Simulation summary

DFT-r2SCAN gives Y10Mg3Ni (P6_3/mmc) a cell volume per atom of 29.4 Å^3/atom.
DFT-r2SCAN gives Sc3MgN (Cm) a cell volume per atom of 19.1 Å^3/atom.
r²SCAN+rVV10 predicts that CsTl2ZnCl5 (I4/mcm) has a cell volume per atom of 28.9 Å^3/atom.
DFT-r2SCAN gives MgNi4Ag (F-43m) a cell volume per atom of 12.7 Å^3/atom.